First-principles data

According to r2SCAN+rVV10, the (10-14) surface of SrZrAs2 (R-3m) (ending in As over SrZr) has a surface energy per unit area of 0.72 J/m2.

At the r2SCAN level, the (001) surface of CaMgAg (Pnma) (ending in Mg over Ag) shows a surface energy per unit area of 0.88 J/m2.

According to r2SCAN, the (001) surface plane of K₂CdPb (Cmcm, No. 63) (half a layer of Cd termination above K₂Pb) has a surface energy per unit area of 0.43 J/m2.

According to r2SCAN, the (010) surface plane of LiSrP₃O₉ (P1̄, No. 2) (O termination above O, O and P) has a surface energy per unit area of 0.51 J/m2.

At the r2SCAN level, the (100) surface plane of NdPdSn (Pnma, No. 62) (Nd termination above PdSn) shows a surface energy per unit area of 1.19 J/m2.

According to r2SCAN+rVV10, the (021) surface plane of C₁₀H₁₄CdN₄O₄ (P1̄, No. 2) (N termination above H) has a surface energy per unit area of 0.30 J/m2.

At the r2SCAN level, the (110) surface of W3Si4 (I4/mmm) (ending in W3Si4 over W3Si4) shows a surface energy per unit area of 2.39 J/m2.

According to r2SCAN+U, the (111) surface plane of ReO3-type FeF₃ (Pm3̄m, No. 221) (half a layer of F termination above Fe) has a surface energy per unit area of 0.86 J/m2.

At the r2SCAN+U+rVV10 level, the (010) surface of Cs5FeO4 (P21/c) (ending in Cs over Cs and Cs) (remark: The ionisation energy lies outside the usual range, so it may be wrong) shows a surface energy per unit area of 0.24 J/m2.

At the r2SCAN level, the (101) surface plane of Mn₂As (P4/nmm, No. 129) (Mn termination above Mn and As) shows a surface energy per unit area of 1.19 J/m2.

At the r2SCAN level, the (100) surface plane of KY(SeO₃)₂ (Pnma, No. 62) (Se termination above O, 2 O and Y) shows a surface energy per unit area of 0.36 J/m2.

According to r2SCAN, the (112̄0) surface plane of hexagonal Ga₂S₃ (P6₁, No. 169) (Ga₅S₉ termination above Ga) has a surface energy per unit area of 0.57 J/m2.

At the r2SCAN+U level, the (100) surface of Rb2KFeF6 (Fm-3m) (ending in half a plane of Rb over F) shows a surface energy per unit area of 0.38 J/m2.

According to r2SCAN+rVV10, the (010) surface plane of K₃GdAs₂S₈ (C2/c, No. 15) (half a layer of K termination above KS₂) has a surface energy per unit area of 0.33 J/m2.

According to r2SCAN+rVV10, the (112̄) surface plane of Ba₆Te₂Se₃S (C2/m, No. 12) (Ba₆Te₂Se₃S termination above Ba₆Te₂Se₃S) has a surface energy per unit area of 0.40 J/m2.

According to r2SCAN+U, the (010) surface plane of MnHfSb₂O₈ (Cmmm, No. 65) (2 O termination above MnHfSb₂O₄) has a surface energy per unit area of 0.75 J/m2.

At the r2SCAN level, the (010) surface plane of CaB₃O₅(OH) (Pna2₁, No. 33) (OH termination above O) shows a surface energy per unit area of 0.82 J/m2.

At the r2SCAN level, the (121) surface plane of Sr₃MgGe₂ (Ibam, No. 72) (Sr termination above Sr) shows a surface energy per unit area of 0.58 J/m2.

According to r2SCAN, the (112̄0) surface plane of Ca₄IrO₆ (R3̄c, No. 167) (Ca₂O₂ termination above Ca) has a surface energy per unit area of 0.97 J/m2.

At the r2SCAN+rVV10 level, the (010) surface plane of BiS₂ (C2/m, No. 12) (BiS₂ termination above BiS₂) shows a surface energy per unit area of 0.59 J/m2.

At the r2SCAN+rVV10 level, the (001) surface plane of C₁₆H₁₂CdCl₂N₄O₂ (C2/c, No. 15) (H termination above H and H) shows a surface energy per unit area of 0.20 J/m2.

At the r2SCAN level, the (101̄1) surface plane of Ti₂InN MAX phase (half a layer of N termination above In) shows a surface energy per unit area of 1.66 J/m2.

At the r2SCAN level, the (001) surface of ZrRhP (Pnma) (ending in Rh over P) shows a surface energy per unit area of 1.97 J/m2.

At the r2SCAN level, the (101̄0) surface plane of Hf (P6₃/mmc, No. 194) (Hf termination above 2 Hf) shows a surface energy per unit area of 1.92 J/m2.